{"formula": "bulk AlF3", "sg": "R-3c", "case": "etch reaction AlF3(s) + 3 H(Me2amd)(g) → Al(Me2amd)3(g) + 3 HF(g) (Me2amd = N,N'-dimethylacetamidinate)", "xc": "rev-vdW-DF2//r2SCAN+rVV10", "remark": "only r2SCAN+rVV10 has a lab check's verdict", "overall reaction energy, normalized per atom removed [eV]": 3.76}
{"formula": "fivefold site of ScF₃(100)", "case": "reaction Sc* + 3 F* + 2 SiBr4(g) → Sc vacancy + ScFBr2(g) + 2 SiFBr3(g) at a top Sc atom (originally bonded to 5 F), 1.62 nm² cell", "xc": "HSE06-D3(BJ)//r2SCAN+rVV10", "remark": "r2SCAN+rVV10 missed its lab check on which materials etch; the vacancy's form may be peculiar to r2SCAN+rVV10", "overall reaction energy, normalized per atom removed [eV]": 5.06}
{"formula": "bulk LaF3", "sg": "P-3c1", "case": "etch reaction LaF3(s) + 2 HCOOH(g) → LaF(HCOO)2(g) + 2 HF(g)", "xc": "ωB97M-V//r2SCAN+rVV10", "remark": "only r2SCAN+rVV10 has a lab check's verdict", "overall reaction energy, normalized per atom removed [eV]": 4.39}
{"formula": "fluorinated β-Ga₂O₃(010) with 11.6 F/nm²", "case": "reaction Ga* + 3 F* + 2 Hhfac(g) → Ga vacancy + GaF(hfac)2(g) + 2 HF(g) at a top Ga atom (originally bonded to 3 F and 2 O), 1.37 nm² cell", "xc": "HSE06-D3(BJ)//r2SCAN+rVV10", "remark": "r2SCAN+rVV10 missed its lab check on which materials etch; the surface is metastable, as it has a lower form", "overall reaction energy, normalized per atom removed [eV]": 3.36}
{"formula": "amorphous HfF4", "case": "reaction Hf* + 4 F* + 2 HBr(g) → Hf vacancy + HfF2Br2(g) + 2 HF(g) at a top Hf atom (originally bonded to 6 F), 1.39 nm² cell", "xc": "ωB97M-V//r2SCAN+rVV10", "remark": "r2SCAN+rVV10 missed its lab check on which materials etch; one site of one small amorphous model", "overall reaction energy, normalized per atom removed [eV]": 3.42}
{"formula": "solid NiCl₂", "sg": "R-3m", "case": "etch reaction NiCl2(s) + Hacac(g) → NiCl(acac)(g) + HCl(g)", "xc": "ωB97M-V//r2SCAN+rVV10", "remark": "only r2SCAN+rVV10 has a lab check's verdict", "overall reaction energy, normalized per atom removed [eV]": 2.28}
{"formula": "chlorinated monoclinic HfO2(-111), with 9.2 Cl per nm²", "case": "reaction Hf* + 4 Cl* + H2(g) → Hf vacancy + HfHCl3(g) + HCl(g) at a top Hf atom (originally bonded to 4 O and 3 Cl), 1.31 nm² cell", "xc": "HSE06-D3(BJ)//r2SCAN+rVV10", "remark": "r2SCAN+rVV10 missed its lab check on which materials etch; includes the strain of a crowded layer; may include a rearrangement of the surface", "overall reaction energy, normalized per atom removed [eV]": 3.79}
{"formula": "GaF₃ (01-12) facet at its site of sixfold coordination", "case": "reaction Ga* + 3 F* + Hacac(g) → Ga vacancy + GaF2(acac)(g) + HF(g) at a top Ga atom (originally bonded to 6 F), 2.01 nm² cell", "xc": "RPBE//r2SCAN+rVV10", "remark": "r2SCAN+rVV10 missed its lab check on which materials etch", "overall reaction energy, normalized per atom removed [eV]": 1.33}